According to r2SCAN, Al4Si2C5 in R-3m has a net magnetic moment of 0.00 μB per atom.

According to r2SCANh, cubic Ag3NbTe4 in P-43m, cubic has a net magnetic moment of 0.00 μB per atom.

At the r2SCAN level, tetragonal Pt3Ga2Al4 in I4/mmm, tetragonal shows a net magnetic moment of 0.00 μB per atom.

At the r2SCAN level, rhombohedral TlCuZr2Se4 in R3m, rhombohedral shows a net magnetic moment of 0.00 μB per atom.

At the r2SCAN+rVV10 level, tetragonal SnGe2O6 in P42/mnm, tetragonal shows a net magnetic moment of 0.00 μB per atom.

According to r2SCAN+rVV10, YBiO4 in C2/c has a net magnetic moment of 0.00 μB per atom.

At the r2SCAN+rVV10 level, rhombohedral Ag2ICl in R-3m, rhombohedral shows a net magnetic moment of 0.00 μB per atom.

According to r2SCAN+rVV10, Th2AuSi3 in Imm2 has a net magnetic moment of 0.00 μB per atom.

At the r2SCAN level, hexagonal ZrSnW2S6 in P63/m, hexagonal shows a net magnetic moment of 0.00 μB per atom.

According to r2SCAN+rVV10, monoclinic TaReO6 in Cm, monoclinic has a net magnetic moment of 0.00 μB per atom.

According to PBE, cubic YRe2 in Fd-3m, cubic has a net magnetic moment of 0.00 μB per atom.

According to r2SCAN, tetragonal DyNiB4 in I4/mmm, tetragonal (remark: 4f moments left out) has a net magnetic moment of 0.00 μB per atom.

At the r2SCAN+rVV10 level, orthorhombic Gd2TeS2 in Immm, orthorhombic shows a net magnetic moment of 0.00 μB per atom.

At the HSE06 level, orthorhombic ZnBeTe2 in Pmn21, orthorhombic shows a net magnetic moment of 0.00 μB per atom.

At the r2SCAN level, tetragonal LaNi2ThN4 in I-42m, tetragonal shows a net magnetic moment of 0.13 μB per atom.

According to r2SCAN, cubic perovskite thallium cadmium fluoride has a net magnetic moment of 0.00 μB per atom.